Computed values

hexagonal La2O3 (space group P-3m1), Zr on La's site next to interstitial H, charge +2, on the O site with 4 La at 2.37 to 2.45 Å, atom: O with 1 H at 0.99 Å, 5 La at 2.54 to 2.96 Å and 2 O at 2.64 to 2.88 Å, 1.0 Å from the defect by PBEsol ΔSCF on r²SCAN geometries (remark: such values missed their lab check) => O 1s core-level shift relative to the same site in the perfect crystal 2.20 eV, O 1s BE shift referenced to the mean over O sites in the pristine host 1.95 eV
amorphous phase of InGaZnO4 (3 K/ps quench), O atom (neighbours Ga at 1.80 Å (which has 4 O), Zn at 1.96 Å (4 O), Zn at 1.99 Å (5 O); 3.98 Å from the defect) at an O vacancy holding one H (charge -1; as H on metal; the missing O was bonded to 2 In and 2 Zn; nearest metals In at 1.7 Å, Zn at 1.9 Å, In at 2.1 Å, Zn at 2.4 Å and Ga at 3.4 Å) by LAK ΔSCF on r²SCAN geometries (remark: not checked against measurements; a learned potential made the glass; it may ionize in a larger cell; metals trap two of the electrons, and in HSE06 such forms are almost never as stable as charge +1; without the cell's charged background, about 0.2 eV higher per unit of positive charge) => O 1s core-level shift (CLS) from the mean O binding energy in the pristine film -0.80 eV
o-phase Hf0.5Zr0.5O2(100) on an amorphous SiO2 layer, O atom (bonded to 2 Hf at 2.05 to 2.59 Å and 2 Zr at 2.08 to 2.12 Å; 2.8 Å from the defect's centre; 2.9 Å into the orthorhombic Hf0.5Zr0.5O2 from the interface) at an O vacancy (charge 0; 4.5 Å into the orthorhombic Hf0.5Zr0.5O2 from the interface) in a stack by r²SCAN ΔSCF on HSE06 geometries (remark: atoms' shifts narrowly missed their lab check; one small model of the interface; the alloy is an ordered stand-in) => ΔEB(O 1s) relative to the mean defect-free o-Hf0.5Zr0.5O2 line 0.09 eV
amorphous In-Zn mixed oxide with a molar In-to-Zn ratio of 2:1, O atom (neighbours In at 2.03 Å (which has 4 O), In at 2.05 Å (4 O), In at 2.17 Å (6 O); 2.59 Å from the defect) at an O vacancy (charge +2; the missing O was bonded to 4 In; nearest metals In at 2.4 Å, In at 2.5 Å, In at 2.5 Å, In at 2.7 Å and Zn at 3.5 Å) by LAK ΔSCF on r²SCAN geometries (remark: not checked against measurements; a learned potential made the glass; without the cell's charged background, about 0.2 eV higher per unit of positive charge) => O 1s core-level shift (CLS) from the mean O binding energy in the pristine film 0.27 eV